Calculated properties

Formula & Symmetry & System & Method & Remark & Energy depth of the deepest N-related level [eV] & E$_{A}$ − E$_{V}$ [eV] \\
\hline
ZrSnO$_{3}$ & P2$_{1}$/c & oxygen-site nitrogen & r²SCAN+rVV10, against HSE06's band edges & with a trapped carrier that spread in a larger cell & 0.33 & 0.33 \\